Computed values

Os (space group P6₃/mmc, hexagonal), unsupported nanowire of diameter 0.63 nm with its axis along [2-1-10], made, 6 atoms per unit cell, T = 300 K, transport along the wire axis
functional: PBEsol on rescaled r²SCAN geometries
remark: not checked against measurements
ballistic conductance: 5.52 G₀
ballistic conductance per unit cross-sectional area: 1.40 ×10¹⁵ S/m²
(G_bal/A)/(G_bal/A)_bulk: 1.18
(σ/τ)/(σ/τ)_bulk at equal constant τ: 0.516

amorphous SiO₂ with a surface OH density of 4.1 nm⁻², band of the bend of CH bonded to two C and Hf (mixed with the C-C stretch of CH bonded to two C and Hf; the 3rd highest in wavenumber of 5 such; 2 modes per cell) at the reacting site before the step O-H* + O-Hf(C5H5)(NMe2)2* → (O)2Hf(C5H5)(NMe2)* + HNMe2 (earlier: HfCp(NMe2)3 binds at O-H and loses NMe2 as HNMe2), 1.5 nm² supercell
functional: PBEsol
remark: not checked against measurements; one small patch, and a learned potential made the glass
infrared intensity I⊥ (per cell, field perpendicular to the surface plane): 11 km/mol

Cl substituting for Si at the tetragonal MoSi₂(110)/Ti-terminated TiN(111) coincidence interface, substituting on the most open Si site, one solute atom per 0.71 nm², matched at 4:9 surface cells, rotated by 0.1°, TiN strained by 0.9% and 0.6%
functional: r2SCAN
remark: not checked against measurements; an idealized interface, with no sites tried inside the TiN
segregation energy E_seg (zero: solute substituting in bulk MoSi₂, negative: bound): -1.25 eV

the second transition state in the aqueous oxidation of the Si-Si bond of Si(AsH2)(SiH3)(OH)-SiH3 (a cluster model of silicon with arsenic) by H2O2, 3 further explicit waters, etchant at 1 mol/L, multistep oxidation; at this point: Si-O forms, Si-Si breaks, O-O breaks and H transfer
functional: ωB97M-V/SMD//B3LYP-D4
Si(central)–Si(leaving) Wiberg index: 0.70
IAO charge on the central Si atom: 0.84 e
IAO charge on the leaving Si: 0.29 e

clean monoclinic HfO₂(-111) slab, surface Hf atom (bonded to 6 O, and to Cl of the adsorbate; 0.9 Å below the adsorbate-free surface's top heavy atom) beside the adsorbed product of the step MoO2Cl2 → MoO2Cl* + Cl*, surface coverage 0.76 nm⁻²
functional: r²SCAN on r²SCAN+rVV10 geometries
remark: the product may have lower forms
ground-state Bader charge of Hf: 2.65 e
Hf Bader charge (core-hole state, incl. hole charge): 2.77 e

CH3CH(CH3)NCCH2 adsorbed on Ni/Si-terminated NiSi(111)
functional: detailed balance with unit sticking on optB88-vdW//rev-vdW-DF2
remark: the same calculation in rev-vdW-DF2 missed its lab check on binding energies
log10 k_des (s⁻¹) at 200 °C: -8.2
log10 k_des (s⁻¹) at 300 °C: -3.3
log10 k_des (s⁻¹) at 400 °C: 0.0

TiSi₂(001) (Strukturbericht C54, clean surface), surface Si atom (bonded to Si and 4 Ti, and to Si of the adsorbate; 0.2 Å above the adsorbate-free surface's top heavy atom) beside reacted SiMe3Cl (split into C3H9Si (on Si and Ti) and Cl (on Ti)), surface coverage 0.64 nm⁻²
functional: r²SCAN ΔSCF on r²SCAN+rVV10 geometries
remark: its lab check passed, but had no case like this; the thin slab distorts; the surface is metastable, as it has a lower form; other products may be lower
Si 2p3/2 XPS peak position on a Fermi-referenced binding-energy scale calibrated with one measured line: 99.14 eV
EB(Si 2p3/2) − EB(substrate Si 2p3/2): 0.16 eV
Si 2p3/2 initial-state shift vs. the substrate line: 0.21 eV
Si 2p3/2 XPS shift due to final-state effects, measured from the substrate's own peak: -0.05 eV

amorphous In-Ga-Zn-O (In:Ga:Zn = 1:2:1), O atom (bonded to 2 Ga and 1 Zn at 1.87 to 1.97 Å), defect-free quenched configuration #4
functional: HSE06 on r²SCAN geometries
remark: such values missed their lab check; a learned potential made the glass
¹⁷O quadrupole coupling constant (C_Q): 5.57 MHz

adsorbate-free monoclinic WO₃(001) surface, ordered monolayer of the thiol C11H22S (R-SH → RS* + H*, R = undec-10-enyl, H* on a surface anion), 1.84 molecules per square nanometre, with 1 in the computational cell
functional: rev-vdW-DF2
remark: this kind of calculation missed its lab check; such tilts were far too large; protons moved, so the layer isn't quite the equation's product
chain tilt with respect to the substrate normal: 71 °

a-In-Zn-O (In:Zn = 1:1) containing an H_i defect, 162-atom supercell, sample 2
functional: HSE06 (relaxed in HSE06) + transition-state theory with r²SCAN prefactors
remark: a learned potential made the glass; the activation energy is too high, to judge by measurements
log10 of the defect diffusivity in cm²/s, charge +1, 100 °C: -16.9
log10 of the defect diffusivity in cm²/s, charge +1, 200 °C: -13.9
log10 of the defect diffusivity in cm²/s, charge +1, 300 °C: -11.9
log10 of the defect diffusivity in cm²/s, charge +1, 400 °C: -10.5

Mo₃Si (space group Pm-3n, cubic), unsupported (111) film with a thickness of 0.46 nm, made, 7 atomic layers thick, Si-terminated top and bottom, current in the [1-21] direction at 300 K
functional: r2SCAN
remark: not checked against measurements
ballistic conductance per unit width: 1.80 G₀/nm
ballistic conductance per unit cross-sectional area: 0.303 ×10¹⁵ S/m²
(G_bal/A)/(G_bal/A)_bulk: 0.382
(σ/τ)/(σ/τ)_bulk at equal constant τ: 0.0980

amorphous InGaZnO4, O atom (bonded to 1 In, 1 Ga and 1 Zn; 2.80 Å from the defect) at an O vacancy (charge 0; the missing O was bonded to 1 In, 1 Ga and 2 Zn; nearest metals In at 1.7 Å, Zn at 1.9 Å, Zn at 2.1 Å, Ga at 2.6 Å and In at 3.3 Å)
functional: HSE06 on r²SCAN geometries
remark: such values missed their lab check; a learned potential made the glass
¹⁷O quadrupole coupling constant (C_Q): 5.49 MHz

surface reaction SiH₃F_ads → SiH₂F_ads + H_ads on single-crystal Ir(211)
functional: harmonic transition-state theory on r²SCAN+rVV10//rev-vdW-DF2
remark: the same calculation in rev-vdW-DF2 missed its lab check on barriers; it probably has a faster way to split; no saddle was found on the path
log10 of the forward rate constant in s⁻¹ at 200 °C: 13.0
log10 of the forward rate constant in s⁻¹ at 300 °C: 13.0
log10 of the forward rate constant in s⁻¹ at 400 °C: 13.1
log10 γ at 300 °C, γ = reaction probability per gas-surface collision: 0.0

4H-CSi, C-vacancy pair (C_Si–V_Si), 4H polytype, charge -3, spin 1/2, on the hexagonal site of Si and the quasi-cubic site of Si, about Cs symmetry, nucleus: C with 1 C at 1.69 Å and 3 Si at 1.92 to 1.95 Å, 2.74 Å from the atom with the most spin
functional: r²SCAN on HSE06 geometries
spin density integrated over the atom's Voronoi cell: 0.043 electrons

S-adsorbed bcc W(110), 1 S atom per simulation cell, A = 114 Å² per surface cell
functional: r2SCAN
mean W-S bond length at the interface with the substrate, added-atom bonds only: 2.44 angstrom

amorphous TiO2 with 4.1 OH per nm², reaction O-H* + Ru(EtCp)2 → O-Ru(EtCp)* + EtCpH (Ru(EtCp)2 = bis(ethylcyclopentadienyl)ruthenium) at a full inhibitor layer of aniline (bound by aniline + OH* → C6H6N* + H2O; 2.7 per nm²), 1.46 nm² cell
functional: r²SCAN+rVV10
remark: one patch of a glass that a learned potential made
TS bond length of the reacting H–C pair: 1.40 angstrom
TS bond length of the reacting Ru–O pair: 2.11 angstrom
TS bond length of the reacting O–H pair: 1.26 angstrom
shortest of the 5 reacting Ru–C distances at the transition state: 2.18 angstrom
largest of 5 reacting Ru–C interatomic distances at the saddle point: 3.12 angstrom

SiF2N(CH3)2 adsorbed on Si-terminated NbSi2(10-12)
functional: rev-vdW-DF2
d_min(N–Si), adsorbate N to surface Si: 1.94 angstrom
d_min(Si–Nb), adsorbate Si to surface Nb: 2.60 angstrom
nearest-neighbour distance from adsorbate Si to surface Si: 2.65 angstrom
C-N bond length of the adsorbed species: 1.49 angstrom
N-Si bond length of the adsorbed species: 1.92 angstrom
Si-F bond length of the adsorbed species: 1.62 angstrom

bcc Mo Σ33 (33.6°) asymmetric grain boundary (-2 -13 5)/(-3 -3 2) with an C interstitial, 76 sites prescreened with a machine-learned potential, this one at rank 16 from the most stable, 0.72 solute atoms per square nanometre
functional: r2SCAN
remark: not checked against measurements
solute segregation energy with respect to the most stable solute site in bulk Mo (negative for attraction): -1.75 eV

product adduct in the gas-phase ligand-exchange reaction of IrCl₃ with Al(CH₃)₃ to give Ir(CH₃)Cl₂ and Al(CH₃)₂Cl, in the S = 1 spin state
functional: r²SCAN-D4//ωB97X-D3(BJ)
remark: not checked against measurements; strong spin-orbit coupling is left out
298 K enthalpy referenced to the isolated reactants: -271.5 kJ/mol

bare Cu(111) surface, reaction Hf(NMe2)4 → Hf(NMe2)3* + NMe2* (Hf(NMe2)4 = tetrakis(dimethylamido)hafnium) at a full inhibitor layer of diethyl sulfide (bound by Et2S → C4H9S* + ½ H2; 2.7 per nm²), less one molecule per cell,, 1.48 nm² surface unit cell
functional: optB88-vdW//r²SCAN+rVV10
remark: not checked against measurements; an unconfirmed saddle; the inhibitors move aside, over an unknown barrier
ETS relative to the separated reactants: 0.05 eV
activation barrier relative to the adsorbed state: 1.24 eV

the gas-phase dissociative ionization e⁻ + Sn(OH)(Me-amd) → Sn(OH)⁺ + Me-amd + 2 e⁻, Me-amd: N,N'-dimethylacetamidinato
functional: B2GP-PLYP-D3(BJ)//ωB97X-D3(BJ)
remark: not checked against measurements
minimum energy thermochemically required for the reaction at 0 K: 10.32 eV

NbRh₃ (space group P6₃/mmc, hexagonal)
functional: PBEsol + Boltzmann transport
remark: the same calculation in r2SCAN missed its lab check
ρph along the a axis at 673 K: 25.3 μΩ-cm
electrical resistivity due to phonon scattering at 673 K, current along c: 22.6 μΩ-cm
average electrical resistivity over crystal directions at 673 K, phonon scattering only: 24.3 μΩ-cm

β-N₄Si₃ (space group P6₃/m, hexagonal), S-vacancy pair (S_N–V_N), in the lowest-lying minimum on its diffusion path
functional: r2SCAN
remark: a rival form or path lies close; not checked against measurements
relaxation volume at charge +2, Fermi level at the top of the valence band: 10.1 Å3
relaxation volume in charge state +2 with the Fermi level at the conduction band minimum: 14.7 Å3

gas-phase reaction PdCp2 + H2O → PdCp(OH) + CpH
functional: transition-state theory on ωB97M-V//PBE0-D3(BJ)
remark: not checked against measurements; the saddle lies below the separated products; a ground state's spin is unsure; the barrier from the reactants' complex may be much higher
log10 of the pseudo-first-order rate constant in s⁻¹ at 100 Pa of co-reactant and 200 °C: -10.6
log10 of the pseudo-first-order rate constant in s⁻¹ at 100 Pa of co-reactant and 300 °C: -8.2
log10 of the pseudo-first-order rate constant in s⁻¹ at 100 Pa of co-reactant and 400 °C: -6.5